Simulation summary

With optPBE-vdW, we obtain for ScPtAl (Pnma) a DOS near E_F (about ±0.4 eV) of 0.549 states/eV per atom.
With r2SCAN, we obtain for InGaAl2NP3 (Cm) an average In nearest-neighbor distance of 2.242 Å and an average Ga nearest-neighbor distance of 2.027 Å.
With PBEsol, we obtain for a (110)-cut slab of Ni4Pd (parent-cubic {210} orientation, thickness of about 8 Å, with replacement of the outermost nickel by cobalt) an average nearest-neighbor distance of 2.400 Å, a thickness d from the bottommost to the topmost atom of 6.894 Å and a distance from a substituent to the closest unsubstituted atom of the slab of 2.345 Å.
Calculations on a neutral In vacancy in Ba9In4 (P-1) (26-atom cell, In-rich) with r2SCAN+SOC (remark: doubtful: it includes the strain energy of another functional's geometry) yield an energy of formation of 1.40 eV.
Calculations on a neutral Cu interstitial in AuSnSb (F-43m) (24-atom cell, from the pure elements) with LDA (remark: doubtful: it includes the strain energy of another functional's geometry) yield an energy of formation of 0.75 eV.
Calculations on Sb substituting for Te (site 3 of 4) in CsTe4 (P21/c) (1 in 32) with HSE06 yield a calculated widest gap in the density of states around E_F of 0.790 eV and a calculated energy of the lowest unoccupied state relative to the highest occupied state of 0.000 eV.
With PET-MAD-S 1.6 (machine-learned potential), we obtain for ordered Cd0.2Hg0.8S(010) (Cm, No. 8) (8.3 Å thick film) a specific surface energy of 0.26 J/m².
With r2SCAN, we obtain for Pd8Mo(110) (I4/mmm, No. 139) (5.8 Å thick film) an average nearest-neighbor distance of 2.680 Å, a geometric slab thickness excluding atomic radii of 3.803 Å and a minimum nearest-neighbour distance of 2.673 Å.
With HSE06, we obtain for a neutral Hf-on-V antisite in HfTa2VC3 (R3m) (28-atom cell) a DOS near E_F (about ±0.4 eV) of 0.385 states/eV per atom.
Calculations on MoV5 (Cmmm, No. 65) with r2SCAN yield a cell volume per atom of 13.7 Å³/atom.
With vdW-DF-cx, we obtain for Zn6Cu2Mn (C2/m, No. 12) (remark: not the ground state) a calculated bandgap of 0.00 eV.
Calculations on SnNb(001) (Cmcm, No. 63) (17.7 Å thick film) with HSE06 yield a DOS near E_F (about ±0.2 eV) of 0.370 states/eV per atom.
With r2SCAN+SOC, we obtain for Mo3WTa (I4mm, No. 107) a DOS near E_F (about ±0.4 eV) of 0.394 states/eV per atom.
With HSE06, we obtain for AlFeCrHf (F-43m, No. 216) (remark: doubtful) a calculated widest gap in the density of states around E_F of 1.217 eV, a calculated energy of the lowest unoccupied state relative to the highest occupied state of 1.217 eV and a largest on-site spin moment of 3.672 μ_B.
Calculations on a substitutional Hf impurity at the vanadium site (Hf_V) (site 1 of 2) in V2Nb2SrO11 (Cm, No. 8) (1/4 substitution) with MGGAC yield a net spin magnetization integrated over the cell of 0.998 μ_B and a largest on-site spin moment of 0.716 μ_B.
With r2SCAN, we obtain for ordered EuMg0.5Zn0.5Al3 (C222, No. 21) a cell volume per atom of 21.4 Å³/atom.
Calculations on Cd substituting for In in InAsS4 (I-4) (1 in 5) with r2SCAN yield a substitutional energy of 1.62 eV.
With PBEsol, we obtain for MgSc5CuNi5 (Cm) a cell volume per atom of 15.2 Å³/atom.
Calculations on a substitutional Pt impurity at the Be site (PtBe) in beryllia (P42/mnm, No. 136) (12.5% Pt-doped) with EV93 yield a net spin magnetization integrated over the cell of 2 μ_B and a largest on-site spin moment of 1.189 μ_B.
With r2SCAN, we obtain for MnSnAgTe3(100) (P21/m, No. 11) (15.1 Å thick film) a calculated bandgap of 0.00 eV.
Calculations on a substitutional Ga impurity at the Ge site (GaGe) (9-fold site) in ordered Ta5Ge2.5Si0.5 (I422, No. 97) (5% Ga-doped) with r2SCAN yield a DOS near E_F (about ±0.4 eV) of 0.347 states/eV per atom.
Calculations on a neutral Fe monovacancy (VFe) in FeLa2BaS5 (I4/mcm, No. 140) (36-atom simulation cell, with respect to the elemental phases) with r2SCAN yield an energy of formation of 0.93 eV.
Calculations on ordered W1.5Mo1.5Al (R32, No. 155) with HSE06 (remark: doubtful: it includes the strain energy of another functional's geometry) yield an enthalpy of formation of -0.15 eV/atom.
Calculations on NpBr3 (P63/m) with LDA+U yield a net magnetic moment μ of 1.00 μB/atom.